According to r²SCAN+rVV10, N-covered NiAl(110) at a coverage of 4.3 N atoms/nm², starting from the clean surface (0.92 nm^2 surface supercell) (remark: a rebuilt layer, which a real surface needn't reach) has a mean Bader charge of surface Ni bonded to 1 added N, after modification of -1.00 e.